DFT-r2SCAN gives Si₂O(BO₃)₂ (C2) a density ρ of 2.24 g/cm3, a decomposition energy (negative if stable) of 35 meV/atom and a cohesive energy of 6.55 eV/atom.
DFT-r2SCAN predicts that Sc2ReAl (Fm-3m) has a density ρ of 7.01 g/cm3, a decomposition energy (negative if stable) of 122 meV/atom, a cohesive energy of 5.09 eV/atom and an electronic density of states at the Fermi level N(E_F) of 0.50 per eV per atom.
r2SCAN+U predicts that Fe₂Cr₃O₁₂ (Pbcn) has a density ρ of 3.64 g/cm3 and a decomposition energy (negative if stable) of 12 meV/atom.
DFT-r2SCAN predicts that dolomite-type BaTi(BO₃)₂ has a density ρ of 4.18 g/cm3, a decomposition energy (negative if stable) of -8 meV/atom and a cohesive energy of 6.67 eV/atom.
DFT-r2SCAN predicts that ZrNb13N (P4/nmm) has a density ρ of 8.39 g/cm3, a decomposition energy (negative if stable) of 10 meV/atom, a cohesive energy of 6.52 eV/atom and an electronic density of states at the Fermi level N(E_F) of 1.15 per eV per atom.
r2SCAN+rVV10 predicts that Rb5Li8Mg6H8F17 (Amm2) has a density ρ of 3.24 g/cm3, a decomposition energy (negative if stable) of 15 meV/atom and a cohesive energy of 3.88 eV/atom.
r2SCAN+rVV10 predicts that IrPdPt (P-3m1) has a density ρ of 18.71 g/cm3, a decomposition energy (negative if stable) of 26 meV/atom, a cohesive energy of 6.06 eV/atom and an electronic density of states at the Fermi level N(E_F) of 1.23 per eV per atom.
r2SCAN+U gives CrGeRuO₆ (P4₂nm) a density ρ of 5.96 g/cm3 and a decomposition energy (negative if stable) of 15 meV/atom.